First-principles data

KV3O7 (space group C2/m), (20-1) surface / r2SCAN / surface energy σ: 0.65 J m⁻²
SmFe4Al8 (space group I4/mmm) / r2SCAN / E_f: -0.37 eV per atom
LiPbP3O9 (space group P-1) / r²SCANh / E_f: -2.30 eV per atom
CaFe2O4-type CaCo2O4, temperature: 300 / HSE06 / κL,c (300 K, BTE, HSE06): 19.24 W m-1 K-1
alpha-TaO(PO4) / G0W0 with spin-orbit coupling / theoretical energy band gap: 6.33 eV
Cu3AsSe3S (space group Cm) / HSE06 / theoretical minimum direct band gap: 0.56 eV / density ρ: 5.33 g/cm3 / energy relative to competing phases: 4 meV/atom
Cr3(PO4)2 (space group P2_1/c) / r²SCAN+U / atomic volume: 11.8 Å³ per atom
CaCr4C4 (space group I4/m), wavelength: 555, thickness: 200 / PBEsol, for the best-conducting or the mean polarisation (remark: above a zero of ε1 at 0.50 eV that is too damped to count) / first plasmon energy Ep (best-conducting or mean polarisation): 9.88 eV
Li2AgGa2 (space group R-3m), (01-12) facet / r2SCAN / WF: 3.50 eV
GaAlTe2 (space group P-6m2) / r2SCAN / optical dielectric constant calculated with r2SCAN: 7.79
Y2CS (space group R-3m) / r²SCANh / atomic volume: 19.0 Å³ per atom
chalcopyrite AgAlS2 (space group I-42d) / r²SCAN+rVV10 / density ρ: 3.94 g/cm3 / energy relative to competing phases: -61 meV/atom / cohesive energy (E_coh): 4.17 eV per atom; vs expt.: density 3.94 g/cm³ (chalcopyrite)